DFT results

tetragonal Y₂FeAu (P4/mmm), (001) biaxial strain, ε = +1.5% by HSE06 -> calculated band gap 0.00 eV
BaCa3S4 (Cmmm), Imma order by r2SCAN -> calculated band gap 2.60 eV
trigonal Cd₄Sn₂STe₅ (P3m1), at the lattice parameters of Pb₄Sn₂STe₅ by TASK -> calculated band gap 0.00 eV
orthorhombic Cd₂HgS₂Se (Imm2) by PBEsol -> calculated band gap 0.21 eV
tetragonal BaRuO₄ (I4₁/a), at the lattice parameters of CaRuO₄ by r2SCAN -> calculated band gap 0.78 eV
trigonal In₅AlP₅Sb (P3m1), under uniaxial strain of +2% in the [11̄00] direction by PBEsol+D3(BJ) -> calculated band gap 0.00 eV
trigonal Co₃Ru₄Cu₅ (P3m1) by r²SCAN+rVV10 -> calculated band gap 0.00 eV
stannite-type Cu₂ZnGeSe₄, under biaxial strain of +2.25% in the (110) plane, other dimensions fixed by HSE06 -> calculated band gap 0.72 eV [experimental value: unstrained Cu2ZnGeSe4 (tetragonal): band gap 1.63 eV]
tetragonal Sc₂GaAlN₄ (I4̄), +3% [110] uniaxial strain, lateral dimensions fixed by DSH -> calculated band gap 4.58 eV
tetragonal MoCoPt₆ (P4/mmm) by LDA (VWN) (remark: not the ground state) -> calculated band gap 0.00 eV
Ag3NpO4 (Fmmm) by PBEsol (remark: doubtful) -> calculated band gap 0.00 eV
rhombohedral HfV₃O₆ (R3̄), (0001) biaxial strain, ε = -1.6% by HSE06 -> calculated band gap 2.43 eV
rhombohedral TaS₂H (R3m) by HSE12s+SOC -> calculated band gap 2.67 eV
orthorhombic WAs₂ (Cmc2₁), under uniaxial strain of -1.5% in the [001] direction by r2SCAN -> calculated band gap 0.00 eV
hexagonal NaCaLuH₆ (P6̄), under biaxial strain of +1.6% in the (112̄0) plane, other dimensions fixed by PBEsol -> calculated band gap 2.91 eV
trigonal W₂SnS₆ (P3m1), (0001) biaxial strain, ε = -3% by HSE06+D3(BJ) -> calculated band gap 0.46 eV
rhombohedral MgCd₃S₂Se₂ (R3m) by PBE0 -> calculated band gap 2.56 eV
rhombohedral Ag₆AsPO₈ (R3), (101̄0) biaxial strain, ε = -4.5% by GW (G₀W₀@PBE) (remark: doubtful: the cells may differ in a second way, such as a distortion that only some of them made, so their differences needn't come from the stated change) -> calculated band gap 1.18 eV
orthorhombic MnFe₅CoNi (Immm) by PBEsol -> calculated band gap 0.00 eV
orthorhombic Cd₂SnS₃ (Immm), at the lattice parameters of Pb₂SnS₃ by r2SCAN -> calculated band gap 0.23 eV
rhombohedral Mg₂PdGaO₆ (R3) by PBEsol+DMFT -> calculated band gap 0.00 eV
trigonal Au₃Ag₄Ni₂In₃ (P3m1) by HSE06 -> calculated band gap 0.00 eV
Sr3RuO6 (C2/m), -1.5% uniaxial strain along [100] by PBEsol+DMFT -> calculated band gap 0.00 eV
stannite Cu₂ZnGeS₄, under +1.5% shear between [001] and [100] by PBEsol -> calculated band gap 0.44 eV [experimental value: unstrained Cu2ZnGeS4 (stannite, I-42m): band gap 2.25 eV (300 K, direct)]